Computed values

We ran optB88-vdW//r2SCAN+rVV10 on the reaction SiH2(NEt2)2 → C8H21N2Si* + H* (by C-H scission; SiH2(NEt2)2 = bis(diethylamino)silane) on Mo(110) (clean surface) (1.12 nm² cell) (remark: not checked against measurements) and found that its reaction energy (from the separated reactants to the adsorbed products) is -3.54 eV.
We ran ωB97M-V//r2SCAN+rVV10 on the ligand transfer F* + Ga(NMe2)3 → NMe2* + GaF(NMe2)2, which hands NMe2 to a top Hf atom (originally bonded to 5 F and 3 O) on fluorinated m-HfO2(-111) with 18.3 F/nm² (1.31 nm² cell) (remark: not checked against measurements; the starting site has a lower form; the surface is metastable, as it has a lower form) and found that its reaction energy (from the separated reactants to the separated products, in the surface's lowest form found) is 0.37 eV.
We ran optB88-vdW//rev-vdW-DF2 on Al(N(CH3)2)2* → Al(N(CH3)2)* + N(CH3)2* on the Al/Ni-terminated NiAl(110) surface (remark: this method puts whole depositions too far uphill) and found that its reaction energy (each species adsorbed separately) is 0.83 eV.
We ran r2SCAN+rVV10//rev-vdW-DF2 on the reaction Rh(Cp)* + O* → Rh* + cyclo[CH(O)CHCHCHCH]* on Rh(211) (remark: this method puts whole depositions too far uphill; the slab's lower magnetic state isn't used) and found that its reaction energy (each species adsorbed separately) is 1.07 eV.
We ran optB88-vdW//rev-vdW-DF2 on TaI5(a) → TaI4(a) + I(a) on the Al-terminated (110) face of Al3Ta (remark: this method puts whole depositions too far uphill) and found that its reaction energy (each species adsorbed separately) is -1.31 eV.
When the reaction OH* + AcOH → OAc* + H2O (AcOH = acetic acid) on amorphous Al2O3 surface bearing 7.2 OH groups per nm² (1.11 nm² cell) is calculated with optB88-vdW//r2SCAN+rVV10 (remark: not checked against measurements; one patch of a glass that a learned potential made; other bonds change too; the slab has a lower form), the reaction energy (from the separated reactants to the separated products) is -0.62 eV and the desorption energy of the gaseous product is 0.35 eV.
When the reaction Ir(CH3NC(CH2)NCH3)(CO)2* → Ir(CO)2* + CH3NC(CH2)NCH3* on Si-terminated IrSi(011) (axes b < a < c) is calculated with rev-vdW-DF2 (remark: this method puts whole depositions too far uphill), the reaction energy (each species adsorbed separately) is -0.37 eV.
When the reaction Si(CH3)(N(C(CH3)(NCH3))(CH3))* → SiN(C(CH3)(NCH3))(CH3)* + CH3* on Cu(111) is calculated with rev-vdW-DF2 (remark: not checked against measurements), the reaction energy (each species adsorbed separately) is 0.88 eV.
When the reaction Ru(CH3)Cp(CO)2* + O* → Ru(CH2)Cp(CO)2* + OH* on Ru(0001) is calculated with RPBE//rev-vdW-DF2 (remark: this method puts whole depositions too far uphill), the reaction energy (each species adsorbed separately) is 0.06 eV.
When CH3CH2CH2CH2(a) → CH3CH2CH2CH(a) + H(a) on the Si-terminated (110) face of Mo3Si is calculated with rev-vdW-DF2 (remark: not checked against measurements), the reaction energy (each species adsorbed separately) is 0.75 eV.
We ran RPBE//r2SCAN+rVV10 on the reaction RuCp2 → Ru(C5H5)* + C5H5* (dissociative adsorption) on bare Ir(111) (1.02 nm² cell) (remark: not checked against measurements; crowded by its periodic images) and found that its reaction energy (from the separated reactants to the product) is -0.31 eV.
When the reaction Cl* + H* → HCl(g) (recombinative desorption) at two bonded surface atoms (Si-Cl and Si-H) on Si(110) surface with all other surface sites capped by H (1.25 nm² cell) is calculated with RPBE//r2SCAN+rVV10 (remark: not checked against measurements), the reaction energy (to the separated products) is 2.44 eV, the reaction energy (to the adsorbed products, before desorption) is 2.53 eV and the desorption energy of the gaseous product is -0.09 eV.
We ran RPBE//r2SCAN+rVV10 on the reaction MeSO3H → O3SMe* + H* (by O-H scission; MeSO3H = methanesulfonic acid) on W(110) (clean surface) (1.13 nm² cell) (remark: not checked against measurements) and found that its reaction energy (from the separated reactants to the adsorbed products, with the surface annealed) is -1.62 eV.
We ran r2SCAN+rVV10//rev-vdW-DF2 on the reaction CHC* → C2* + H* on Al/Rh-terminated RhAl(110) (remark: not checked against measurements) and found that its reaction energy (each species adsorbed separately) is 0.06 eV.
When the reaction Al(EtCp)Cl2* → Al(EtCp)Cl* + Cl* on Al/Ir-terminated IrAl(110) is calculated with optB88-vdW//rev-vdW-DF2 (remark: this method puts whole depositions too far uphill), the reaction energy (each species adsorbed separately) is 0.09 eV.
When the reaction CH3CH(CH2)CH3* → CH3C(CH2)CH3* + H* on Al-terminated Al3Ti(110) is calculated with r2SCAN+rVV10//rev-vdW-DF2 (remark: not checked against measurements), the reaction energy (each species adsorbed separately) is 0.34 eV.
When the reaction Ti-O + NH3 → Ti-NH2 + H-O of one molecule with one Ti-O bond in TiO2 glass (at one 2.02 Å bond picked as typical, with the attacked Ti bonded to 6 O, and the leaving O to 3 Ti at angles of 109° and 129° to the bond) is calculated with r2SCAN on r2SCAN+rVV10 geometries (remark: the same calculation in r2SCAN+rVV10 missed its lab check on reaction energies; a learned potential made the glass; other bonds change too; the search is unsure in glasses with a metal; the attacked bond doesn't fully break), the reaction energy (from the free gas and the empty glass, negative if favourable) is 1.77 eV.
We ran rev-vdW-DF2 on the dissociation step *cyclo[CH(SiI2)CHCHCHCH] → *C5H5 + *SiI2 on TiSi2(021) (C49 phase, Si-terminated, axes a < c < b) (remark: not checked against measurements; an adsorbate has partly split) and found that its reaction energy (each species adsorbed separately) is -0.18 eV.
When the reaction O-H* + O-SiH(NMe2)2* → (O)2SiH(NMe2)* + HNMe2 (later ligand exchange; following O-H* + SiH(NMe2)3 → O-SiH(NMe2)2* + HNMe2; the grafted Si is bonded to one O of the surface) on amorphous InGaZnO4 with 6.9 OH groups per square nanometer (1.16 nm² cell) is calculated with HSE06-D3(BJ)//r2SCAN+rVV10 (remark: not checked against measurements; may be largely strain; one patch of a glass that a learned potential made), the reaction energy (to the separated products) is 1.24 eV, the reaction energy (to the adsorbed products, before desorption) is 0.58 eV and the desorption energy of the gaseous product is 0.65 eV.
We ran optB88-vdW//rev-vdW-DF2 on the elementary step Ru(CH3)Cl(CO)3(ads) + H(ads) → RuCl(CO)3(ads) + CH4(ads) on the Al-terminated (100) surface of RuAl (remark: this method puts whole depositions too far uphill) and found that its reaction energy (each species adsorbed separately) is -0.78 eV.
We ran RPBE//rev-vdW-DF2 on the reaction Al(C2H5)3Br* → Al(C2H5)2Br* + C2H5* on Al-terminated γ-TiAl(110) (remark: this method puts whole depositions too far uphill) and found that its reaction energy (each species adsorbed separately) is -0.30 eV.
We ran rev-vdW-DF2 on the elementary step CO* -> C* + O* on the Co(0001) surface (remark: not checked against measurements) and found that its reaction energy (each species adsorbed separately) is 0.54 eV.
When the etch step (*Cl)2(*N)GaCl → the surface without it + GaCl3(g) (GaCl3 leaving; once the site has reacted with 3 Cl2) on unpassivated GaN(10-10) surface (0.99 nm² cell) is calculated with r2SCAN+rVV10 (remark: not checked against measurements), the reaction energy (to the separated products) is 2.06 eV and the desorption energy of the gaseous product is 3.06 eV.
We ran RPBE//r2SCAN+rVV10 on the reaction Br* + H* → HBr(g) (recombinative desorption) at the two atoms of one dimer (Si-Br and Ge-H) on otherwise H-saturated Si(001)(2×1) (2.36 nm² cell) (remark: not checked against measurements) and found that its reaction energy (to the separated products) is 2.09 eV.
We ran r2SCAN+rVV10 on the reaction Si-N + HF → Si-F + H-N of one molecule with one Si-N bond in Hf2Si2O5N2 glass (at one 1.78 Å bond picked for a low transition state and for a low product, with the attacked Si bonded to 3 O and 1 N, and the leaving N to 3 Si at angles of 116° and 120° to the bond) (remark: this method missed its lab check on reaction energies; a learned potential made the glass; the search is unsure in glasses with a metal; the molecule splits at another bond first) and found that its reaction energy (from the free gas and the empty glass, negative if favourable) is -2.62 eV.
When the cyclo[CH2CH2CHCHCH](ad) → HCp(ad) + H(ad) step on the mixed Al/Co termination of CoAl(110) is calculated with optB88-vdW//rev-vdW-DF2 (remark: not checked against measurements), the reaction energy (each species adsorbed separately) is -0.61 eV.
When the reaction B2* → 2 B* on Si-terminated MnP-type RhSi(011) (axes b < a < c) is calculated with r2SCAN+rVV10//rev-vdW-DF2 (remark: not checked against measurements), the reaction energy (each species adsorbed separately) is 0.70 eV.
When the MoOCl4* + Si* -> MoOCl3* + SiCl* step on the Si-terminated Mo5Si3(110) slab is calculated with r2SCAN+rVV10//rev-vdW-DF2 (remark: this method puts whole depositions too far uphill; a bond is so stretched that an adsorbate may be little more than its pieces), the reaction energy (each species adsorbed separately) is -1.08 eV.
When the reaction Cu(acac)* → Cu(CH3C(O)CHC(CH2)O)* + H* on Al-terminated θ-CuAl2(001) (acac: acetylacetonate) is calculated with r2SCAN+rVV10//rev-vdW-DF2 (remark: this method puts whole depositions too far uphill; the surface itself rearranges), the reaction energy (each species adsorbed separately) is 0.60 eV.
When the reaction Mo(N(CH3)2)4* + H* → Mo(N(CH3)2)3* + HN(CH3)2* on Mo/N-terminated β-Mo2N(001) is calculated with r2SCAN+rVV10//rev-vdW-DF2 (remark: this method puts whole depositions too far uphill; may include the slab's own magnetism), the reaction energy (each species adsorbed separately) is -1.07 eV.
We ran r2SCAN+rVV10 on the reaction Mo(MeCp)(CO)2(NO) → Mo(MeCp)(CO)(NO)* + CO (Mo(MeCp)(CO)2(NO) = dicarbonyl(methylcyclopentadienyl)(nitrosyl)molybdenum) on methylated amorphous SiO2 (a model of SiOCH), with 2.8 Si-CH3 and 1.4 OH per nm² (1.45 nm² cell) (remark: not checked against measurements; one patch of a glass that a learned potential made; the slab may have a lower form) and found that its reaction energy (from the separated reactants to the separated products) is 1.21 eV.
We ran RPBE//rev-vdW-DF2 on the reaction CH2CH* → CH2* + CH* on Si-terminated ZrSi2(021) (axes c < a < b) (remark: not checked against measurements) and found that its reaction energy (each species adsorbed separately) is -0.10 eV.